PBEsol gives aluminum substituting for copper (Al(Cu)) (site 1 of 2) in kesterite Cu2ZnSnSe4 (#82) (sublattice concentration 1/8) (remark: doubtful) a substitution energy E_sub of -0.2 eV. r2SCAN+D3(BJ)-ATM gives Hg substituting for Li in LiVN2 (I-42d) (1 in 8) a substitution energy E_sub of 3.5 eV. PBEsol predicts that gallium substituting for iron (Ga(Fe)) in Al3 Fe2 Si1 (#227) (sublattice concentration 1/8) has a substitution energy E_sub of 1.8 eV. HSE06 gives sulfur substituting for selenium (S(Se)) (3-fold site) in a sheet of Bi2 Sb2 Se3 Te3 (sublattice concentration 1/6) (remark: doubtful: it includes the strain energy of another functional's geometry) a substitution energy E_sub of 0.2 eV. PBEsol gives Sn substituting for Ga (site 1 of 2) in MnGa2S4 (I-4) (1 in 10) a substitution energy E_sub of 1.4 eV. PBEsol gives mercury substituting for cadmium (Hg(Cd)) in Ag2 Cd1 Se3 Si1 Te1 (#8) (sublattice concentration 1/4) a substitution energy E_sub of 0.6 eV. MS0 predicts that arsenic substituting for silicon (As(Si)) in Au3 Rb1 Si1 (#146) (sublattice concentration 1/7) (remark: doubtful: it includes the strain energy of another functional's geometry) has a substitution energy E_sub of -0.1 eV. SOGGA11 predicts that tantalum substituting for hafnium (Ta(Hf)) in Hf4 In1 Sn1 (#124) (sublattice concentration 1/16) (remark: doubtful: it includes the strain energy of another functional's geometry) has a substitution energy E_sub of 0.7 eV. r2SCAN gives Ag substituting for Mg in MgPt5P (P4/mmm) (1 in 4) a substitution energy E_sub of 3.1 eV. PBEsol gives hafnium substituting for tantalum (Hf(Ta)) (site 2 of 2) in Mo8 Ta3 (#12) (sublattice concentration 1/9) a substitution energy E_sub of 0.2 eV. AM05 gives tellurium substituting for titanium (Te(Ti)) in S2 Ti1 (#141) (sublattice concentration 1/8) (remark: doubtful: it includes the strain energy of another functional's geometry) a substitution energy E_sub of 4.4 eV. rMS-RPBEl gives phosphorus substituting for carbon (P(C)) in C1 Hf1 Ru3 (#221) (sublattice concentration 1/8) (remark: doubtful: it includes the strain energy of another functional's geometry) a substitution energy E_sub of 1.3 eV. HSE06 gives Si substituting for Ga (site 3 of 3) in In5Ga3Sb8 (P1) (1 in 6) (remark: doubtful: it includes the strain energy of another functional's geometry) a substitution energy E_sub of 1.5 eV. revTPSS predicts that antimony substituting for silicon (Sb(Si)) (site 1 of 2) in Cu1 In1 O6 Si2 (#146) (sublattice concentration 1/8) (remark: doubtful: it includes the strain energy of another functional's geometry) has a substitution energy E_sub of 5.3 eV. r2SCAN predicts that palladium substituting for aluminum (Pd(Al)) in Al2 C3 Ti5 (#166) (sublattice concentration 1/8) has a substitution energy E_sub of 0.5 eV. r2SCAN predicts that cobalt substituting for lead (Co(Pb)) in O2 Pb1 (#62) (sublattice concentration 1/8) has a substitution energy E_sub of 0.7 eV. r2SCAN predicts that magnesium substituting for calcium (Mg(Ca)) (site 3 of 3) in Ca5 Ga2 N4 (#14) (sublattice concentration 1/20) has a substitution energy E_sub of 0.9 eV. PBEsol predicts that sodium substituting for hafnium (Na(Hf)) in Hf4 N4 Zr1 (#87) (sublattice concentration 1/16) has a substitution energy E_sub of 2.7 eV. mBEEF gives silicon substituting for gallium (Si(Ga)) in Al2 Ga1 N4 Sc1 (#65) (sublattice concentration 1/4) (remark: doubtful: it includes the strain energy of another functional's geometry) a substitution energy E_sub of 0.1 eV. rVV10 predicts that zirconium substituting for potassium (Zr(K)) in K1 Nb1 O3 (#6) (sublattice concentration 1/6) (remark: doubtful: it includes the strain energy of another functional's geometry) has a substitution energy E_sub of 0.4 eV. HSE06 predicts that selenium substituting for sulfur (Se(S)) in Ra1 S2 (#15) (sublattice concentration 1/16) has a substitution energy E_sub of 0.1 eV. PET-OMAD-S (machine-learned potential) gives lead substituting for arsenic (Pb(As)) (5-fold site) in As2 Ir1 La1 Pd1 (#129) (sublattice concentration 1/16) a substitution energy E_sub of 1.0 eV. SevenNet-l3i5 (machine-learned potential) gives gallium substituting for tellurium (Ga(Te)) in a sheet of Se2 Te1 (sublattice concentration 1/16) a substitution energy E_sub of -0.8 eV. r2SCAN+D3(BJ) gives indium substituting for rhodium (In(Rh)) in Rh1 V1 (#123) (sublattice concentration 1/16) a substitution energy E_sub of 0.9 eV.